Simulation summary

gaseous WCl5(PMe3), name: pentachloro(trimethylphosphine)tungsten
functional: ωB97M-V//ωB97X-D3(BJ)
W 5d character of the excess-electron orbital in the relaxed anion: 67 %
Cl 3p character of the excess-electron orbital in the relaxed anion: 29 %
r.m.s. radius of the attached electron's orbital in the geometry-optimised anion: 1.8 Å

the reaction Ru(cymene)(chd)(g) + 2 CH3CH2OH(g) → Ru(s) + C6H6(g) + 2 CH3CHO(g) + 5 C2H4(g), chd: 1,3-cyclohexadiene, cymene: p-cymene
functional: ωB97M(2) with measured sublimation enthalpies
remark: the same calculation in ωB97M-V missed its lab check
ΔH_rxn(298 K): 4.33 eV